Simulation summary

| formula | system | functional | remark | result |
|---|---|---|---|---|
| aluminum nitride | Be_Al-V_Al pair, spin magnetic moments of 2 and 1 μB in charge states +2 and +1, respectively | HSE06 + one-dimensional multiphonon theory | the same atoms are lower as another defect; from an extrapolated curve; such values missed their lab check badly, and real capture can be far faster | σp (direct multiphonon, 300 K, q = +1) 4.5e-18 cm²; σp (direct multiphonon, 150 K, q = +1) 6e-19 cm²; σp (direct multiphonon, 450 K, q = +1) 1.1e-17 cm²; hole capture coefficient Cp at 300 K by direct multiphonon capture, initial charge state +1 4.2e-11 cm³/s; local Arrhenius activation energy of the cross-section for capturing a hole at charge +1, near 300 K 0.06 eV |
| indium zinc oxide (amorphous, 5 In per 1 Zn) | In atom (bonded to 6 O; 2.89 Å from the defect) at interstitial H (charge +1; as a hydroxyl; nearest metals In at 2.6 Å, In at 2.7 Å, In at 2.9 Å, In at 3.0 Å and In at 3.2 Å) | r²SCAN | such values missed their lab check, which had only other elements; a learned potential made the glass; the sign means little, as η is near 1 | C_Q(¹¹⁵In) 182 MHz; ηQ 0.94 |
| electron-impact fragmentation of Si(NCO)3 gas into the positive ion Si(NCO)2⁺ and the negative ion NCO⁻ | - | ωB97M-V//ωB97X-D3(BJ) | not checked against measurements | thermochemical onset at 0 K 8.75 eV |
| gas-phase ion-pair formation e⁻ + ZrCp(NMe2)3 → ZrCp(NMe2)2⁺ + NMe2⁻ + e⁻ | - | PBE0-D3(BJ)//ωB97X-D3(BJ) | not checked against measurements | thermochemical onset at 0 K 8.22 eV |
| gaseous RuO2Br2 | name: dibromodioxoruthenium | ωB97M-V//ωB97X-D3(BJ) | not checked against measurements | adiabatic IP 10.12 eV; electron affinity E(optimized neutral) − E(optimized anion) 3.60 eV |
| an adlayer of CH3O on Co(0001) | 0.85 nm² cell | r2SCAN+rVV10//rev-vdW-DF2 | not checked against measurements | integral formation energy per adsorbate at 8.2 nm⁻² coverage, vs. CH4(g), H2O(g) and H2(g) 0.48 eV; integral formation energy per adsorbate at 9.4 nm⁻² coverage, vs. CH4(g), H2O(g) and H2(g) 0.60 eV; integral formation energy per adsorbate at 10.6 nm⁻² coverage, vs. CH4(g), H2O(g) and H2(g) 0.76 eV |
| gallium zinc oxide (amorphous, 2 Ga per 1 Zn) | Ga atom (with a share of the trapped electrons; neighbours O at 1.94, 1.94 and 2.23 Å; H at 1.76 Å; nearest metal Ga at 2.50 Å; 1.74 Å from the defect) at an O vacancy holding one H (charge -1; as H on metal; the missing O was bonded to 2 Ga and 2 Zn; nearest metals Ga at 1.1 Å, Ga at 1.7 Å, Zn at 2.5 Å, Ga at 3.2 Å and Zn at 3.4 Å) | r²SCAN | such values missed their lab check; a learned potential made the glass; metals trap two of the electrons, and in HSE06 such forms are almost never as stable as charge +1; includes a lasting rearrangement of the glass; the sign means little, as η is near 1 | ⁷¹Ga quadrupolar coupling constant C_Q -17.5 MHz; ηQ 0.91 |
| layer-ordered wurtzite AlN with Sc on 33.3% of cation sites, filling one basal plane after the next adjacent one | stress: 0, cell: Al32Sc16N48, polarization switching: homogeneous, path: via layered hexagonal | GGA-PBEsol | the same calculation in r2SCAN+rVV10 missed its lab check; real films switch at far lower fields | Ec,int from the path's maximum slope, forward direction 13.0 MV/cm; intrinsic Ec from the steepest slope of the path (backward) 13.3 MV/cm |